## Ir₂TaZrLa (No. 119)
r2SCAN results
absolute value of the nuclear quadrupole coupling constant of zirconium: 51.9 MHz
highest nuclear quadrupole resonance frequency of zirconium: 15.6 MHz
Vzz at the Ta nucleus: 18.8 ×10²¹ V/m²
EFG asymmetry parameter η at the Ta site: 0.00
absolute value of the nuclear quadrupole coupling constant of tantalum: 1438 MHz
highest nuclear quadrupole resonance frequency of tantalum: 308 MHz

## BaCo(PO4)F (P212121)
r2SCAN+U results
absolute value of the nuclear quadrupole coupling constant of cobalt: 87.0 MHz
highest nuclear quadrupole resonance frequency of cobalt: 17.8 MHz
Vzz at the P nucleus: -0.68 ×10²¹ V/m²
EFG asymmetry parameter η at the P site: 0.51
Vzz at the F nucleus: 4.19 ×10²¹ V/m²
EFG asymmetry parameter η at the F site: 0.55

## BaIrPd2In4 (R-3m)
r2SCAN results
absolute value of the nuclear quadrupole coupling constant of palladium: 21.1 MHz
highest nuclear quadrupole resonance frequency of palladium: 6.32 MHz

## CaAl₂Si₂O₈ (CAS2) (No. 165)
r2SCAN results
absolute value of the nuclear quadrupole coupling constant of aluminum: 3.54 MHz
highest nuclear quadrupole resonance frequency of aluminum: 1.06 MHz
Vzz at the Si nucleus: -1.17 ×10²¹ V/m²
EFG asymmetry parameter η at the Si site: 0.00

## Mg2Co3Sn (R-3m)
r2SCAN results
absolute value of the nuclear quadrupole coupling constant of cobalt: 22.0 MHz
highest nuclear quadrupole resonance frequency of cobalt: 4.69 MHz
Vzz at the Sn nucleus: -17.0 ×10²¹ V/m²
EFG asymmetry parameter η at the Sn site: 0.00

## InSb₄F₁₃ (No. 82)
r2SCAN results
absolute value of the nuclear quadrupole coupling constant of antimony: 486 MHz
highest nuclear quadrupole resonance frequency of antimony: 145 MHz

## HfRb₂SeS₂ (No. 63)
r2SCAN+rVV10 results
absolute value of the nuclear quadrupole coupling constant of hafnium: 1152 MHz
highest nuclear quadrupole resonance frequency of hafnium: 242 MHz
Vzz at the Se nucleus: -3.00 ×10²¹ V/m²
EFG asymmetry parameter η at the Se site: 0.04
Vzz at the S nucleus: 0.22 ×10²¹ V/m²
EFG asymmetry parameter η at the S site: 0.51

## GaPd₃Sr₂Ge₄ (No. 115)
r2SCAN results
absolute value of the nuclear quadrupole coupling constant of gallium: 16.9 MHz
highest nuclear quadrupole resonance frequency of gallium: 8.45 MHz

## InAuCa (No. 187)
r2SCAN results
absolute value of the nuclear quadrupole coupling constant of indium: 359 MHz
highest nuclear quadrupole resonance frequency of indium: 59.8 MHz

## CsMgFe2Cl8 (P-1)
r2SCAN+U+rVV10 results
absolute value of the nuclear quadrupole coupling constant of magnesium: 1.26 MHz
highest nuclear quadrupole resonance frequency of magnesium: 0.355 MHz

## ThIn₂Hg₂I₆ (No. 12)
r2SCAN+rVV10 results
absolute value of the nuclear quadrupole coupling constant of thorium: 395 MHz
highest nuclear quadrupole resonance frequency of thorium: 110 MHz

## Zr2O (P42/mnm)
r2SCAN results
absolute value of the nuclear quadrupole coupling constant of oxygen: 1.31 MHz
highest nuclear quadrupole resonance frequency of oxygen: 0.384 MHz

## GaAuTi (No. 71)
r2SCAN results
absolute value of the nuclear quadrupole coupling constant of gallium: 35.5 MHz
highest nuclear quadrupole resonance frequency of gallium: 18.3 MHz

## Ga₂Bi₂Cs₂O₇ (No. 164)
r2SCAN results
absolute value of the nuclear quadrupole coupling constant of bismuth: 516 MHz
highest nuclear quadrupole resonance frequency of bismuth: 85.9 MHz
Vzz at the Ga nucleus: -0.053 ×10²¹ V/m²
EFG asymmetry parameter η at the Ga site: 0.00
absolute value of the nuclear quadrupole coupling constant of gallium: 0.221 MHz
highest nuclear quadrupole resonance frequency of gallium: 0.110 MHz

## C₉H₉CuNO₂S (No. 2)
r2SCAN+rVV10 results
absolute value of the nuclear quadrupole coupling constant of copper: 27.6 MHz
highest nuclear quadrupole resonance frequency of copper: 14.3 MHz
Vzz at the S nucleus: 16.5 ×10²¹ V/m²
EFG asymmetry parameter η at the S site: 0.25
absolute value of the nuclear quadrupole coupling constant of sulfur: 27.7 MHz
highest nuclear quadrupole resonance frequency of sulfur: 14.0 MHz

## NpCuKS₃ (No. 63)
r2SCAN results
absolute value of the nuclear quadrupole coupling constant of copper: 3.91 MHz
highest nuclear quadrupole resonance frequency of copper: 1.98 MHz

## BiPd₉Zr₂ (No. 123)
r2SCAN results
absolute value of the nuclear quadrupole coupling constant of bismuth: 117 MHz
highest nuclear quadrupole resonance frequency of bismuth: 19.5 MHz

## Al₃Ir₂NiZr₃ (No. 189)
r2SCAN results
absolute value of the nuclear quadrupole coupling constant of nickel: 10.8 MHz
highest nuclear quadrupole resonance frequency of nickel: 5.38 MHz
Vzz at the Al nucleus: 0.89 ×10²¹ V/m²
EFG asymmetry parameter η at the Al site: 0.52
absolute value of the nuclear quadrupole coupling constant of aluminum: 3.16 MHz
highest nuclear quadrupole resonance frequency of aluminum: 0.904 MHz

## PtNiSr (No. 194)
r2SCAN results
absolute value of the nuclear quadrupole coupling constant of nickel: 27.9 MHz
highest nuclear quadrupole resonance frequency of nickel: 13.9 MHz

## InSb2Te4 (Cmcm)
r2SCAN+rVV10 results
absolute value of the nuclear quadrupole coupling constant of antimony: 61.7 MHz
highest nuclear quadrupole resonance frequency of antimony: 18.5 MHz

## Bi₄Pt₃PdSr₂ (No. 115)
r2SCAN+rVV10 results
absolute value of the nuclear quadrupole coupling constant of palladium: 4.50 MHz
highest nuclear quadrupole resonance frequency of palladium: 1.35 MHz

## Li₆KSbO₆ (No. 166)
r2SCAN results
absolute value of the nuclear quadrupole coupling constant of lithium: 0.208 MHz
highest nuclear quadrupole resonance frequency of lithium: 0.105 MHz
Vzz at the Sb nucleus: 3.10 ×10²¹ V/m²
EFG asymmetry parameter η at the Sb site: 0.00
absolute value of the nuclear quadrupole coupling constant of antimony: 40.7 MHz
highest nuclear quadrupole resonance frequency of antimony: 12.2 MHz

## V₂PdBaO₈ (No. 147)
r2SCAN results
absolute value of the nuclear quadrupole coupling constant of vanadium: 1.82 MHz
highest nuclear quadrupole resonance frequency of vanadium: 0.389 MHz

## Hf6NiBi2 (P-62m)
r2SCAN results
absolute value of the nuclear quadrupole coupling constant of bismuth: 18.9 MHz
highest nuclear quadrupole resonance frequency of bismuth: 3.16 MHz